DFT results

When a neutral Ni vacancy in Y2IrNi3 (space group R-3m) (24-atom cell, from the pure elements) is calculated with SevenNet-0 (machine-learned potential), the ΔE_f is 1.52 eV.
When a neutral Lu vacancy in LuF3 (space group Pm-3m) (32-atom cell, Lu-rich) is calculated with HSE06, the ΔE_f is 21.07 eV.
We ran SevenNet-0 (machine-learned potential) on a neutral S-site vacancy (VS) in BaZnS2O8 (space group P-3) (relative to the pure elements, supercell of 36 atoms) and found that its ΔE_f is 13.38 eV.
We ran vdW-DF3-opt2 on a neutral Si interstitial in Zr2Pt3PdSi4 (space group P-4m2) (40-atom cell, from the pure elements) (remark: doubtful: it includes the strain energy of another functional's geometry) and found that its ΔE_f is 3.04 eV.
When a neutral La-site vacancy (VLa) in La2Ir4RhGe3 (space group P-4m2) (relative to the pure elements, supercell of 30 atoms) is calculated with PET-OMAD-S (machine-learned potential), the ΔE_f is 4.57 eV.
When a neutral Te-site vacancy (VTe) (site 5 of 5) in Sb6STe8 (space group Cm) (relative to the pure elements, supercell of 30 atoms) is calculated with rVV10, the ΔE_f is 1.50 eV.
When a neutral Pt-site vacancy (VPt) (site 3 of 3) in Pt5NiCu6 (space group Immm) (relative to the pure elements, supercell of 36 atoms) is calculated with MS-PBEl (remark: doubtful: it includes the strain energy of another functional's geometry), the ΔE_f is 1.75 eV.
When a neutral Sr-site vacancy (VSr) (4-fold site) in Sr5Pb3F (space group Fmmm) (relative to the pure elements, supercell of 36 atoms) is calculated with HSE06 (remark: doubtful: it includes the strain energy of another functional's geometry), the ΔE_f is 2.37 eV.
We ran MS2 on a neutral W antisite on the Se site (WSe) (next to 2 Mo and 1 W) in WMo3Se4Te4 (space group Pmm2) (relative to the pure elements, supercell of 24 atoms) (remark: doubtful: it includes the strain energy of another functional's geometry) and found that its ΔE_f is 5.72 eV.
When a neutral Al-site vacancy (VAl) in Ti3AlO (space group Cmcm) (relative to the pure elements, supercell of 30 atoms) is calculated with r2SCAN, the ΔE_f is 3.01 eV.
When a neutral Si antisite on the Sn site (SiSn) (site 4 of 5) in Si6GeSn5 (space group Cm) (relative to the pure elements, supercell of 36 atoms) is calculated with HSE06 (remark: doubtful: it includes the strain energy of another functional's geometry), the ΔE_f is -0.20 eV.
We ran LDA on a neutral B vacancy in Ti2TaB6 (space group P-31m) (27-atom cell, from the pure elements) (remark: doubtful: it includes the strain energy of another functional's geometry) and found that its ΔE_f is 2.15 eV.